DFT results

Q: What does r2SCAN give for Ga substituting for Pd in PdIn (Pm-3m) (1 in 16) (remark: doubtful)?
A: The substitution energy is 1.93 eV.

Q: What does HSE06 give for Li substituting for Mg in MgGd3O (R-3m) (1 in 6)?
A: The largest single-site spin moment (m_max) is 7.149 Bohr magnetons.

Task: estimate the LDA result for the Ga(Al) defect in rhombohedral LaAlO3 (1 of 8 replaced).
Answer: theoretical maximum bandgap in the neighbourhood of the Fermi energy 3.884 eV and theoretical highest occupied to lowest unoccupied eigenvalue gap 3.884 eV
Experimentally, undoped LaAlO3 (perovskite, R-3c) has a band gap of 5.6 eV.

Task: estimate the MACE-MPA-0 (machine-learned potential) result for the (11-20) surface plane of Co5Cu (P-6m2) (slab thickness = 6.2 Å).
Answer: surface energy γ 2.39 J/m²

Task: estimate the LDA result for a neutral Sn interstitial in CaSnN2 (I-42d) (32-atom cell, from the pure elements) (remark: doubtful: it includes the strain energy of another functional's geometry).
Answer: formation energy 4.82 eV

Q: What does PBEsol+SOC give for AuCoF6 (P-1)?
A: The largest single-site spin moment (m_max) is 2.952 Bohr magnetons and the largest single-atom μ_orb (magnitude) is 0.095 Bohr magnetons.

Task: estimate the HSE06+D3(BJ) result for the neutral V(Ti) defect in TiAl2Cl8 (C2/c) (44-atom host supercell, chemical potentials taken from the elemental phases) (remark: doubtful: it includes the strain energy of another functional's geometry).
Answer: formation energy 2.92 eV

Task: estimate the LDA result for Co2GaGe (Fm-3m).
Answer: net magnetic moment μ 0.29 μB per atom

Q: What does r2SCAN+SOC give for Ti4TaRu (C2/m)?
A: The enthalpy of formation is -0.27 eV atom⁻¹.

Q: What does r2SCAN give for the (110) surface of WRu2Ga (P4/mmm) (6.3 Å film)?
A: The surface energy γ is 2.38 J/m².

Q: What does r2SCAN give for the (100) surface plane of PdCu5 (Cmmm) (slab thickness = 7.3 Å)?
A: The surface energy γ is 1.74 J/m².

Task: estimate the r2SCAN+D3(BJ) result for a free-standing 2D crystal of ordered W0.5Mo0.5SeTe (C2/m) (2L).
Answer: cleavage energy 0.48 J/m²